First-principles data

Q: What does PBEsol on rescaled r2SCAN geometries give for He trapped at a vacancy of C in WC (space group P-6m2, #187) (He adjacent to 4 W and 1 C) (remark: not checked against measurements)?
A: The Eb of interstitial He to the vacancy (no ZPE, Eb > 0 for attraction) is 1.62 eV and the energy released when the vacancy captures an interstitial He atom (positive if exothermic, with r²SCAN zero-point correction) is 1.66 eV.

Q: What does r2SCAN give for He trapped at a vacancy of Hf in HfN (space group Fm-3m, #225) (helium with 6 N in its first coordination shell) (remark: not checked against measurements)?
A: The Eb of interstitial He to the vacancy (no ZPE, Eb > 0 for attraction) is 3.61 eV and the E_bind(He_i–vacancy) incl. ZPE (attraction positive) is 3.66 eV.

Task: estimate the r2SCAN+rVV10 on rescaled r2SCAN geometries result for He trapped at a vacancy of Zr in ZrN (space group Fm-3m, #225) (helium with 6 N in its first coordination shell) (remark: not checked against measurements).
Answer: Eb of interstitial He to the vacancy (no ZPE, Eb > 0 for attraction) 3.38 eV and energy released when the vacancy captures an interstitial He atom (positive if exothermic, with r²SCAN zero-point correction) 3.43 eV